DFT-PBEsol run on orthorhombic Ca4AuSnN2 [Amm2, orthorhombic] finished: electronic density of states near the Fermi level (within about 0.2 eV) = 0.282 states/eV per atom, arithmetic mean of the Voigt and Reuss shear moduli = 31.63 GPa, Young's modulus (Voigt–Reuss–Hill average) = 79.86 GPa, ν_VRH = 0.262, longitudinal wave speed cL in a polycrystal = 4.370 km s⁻¹, polycrystalline shear wave velocity = 2.481 km s⁻¹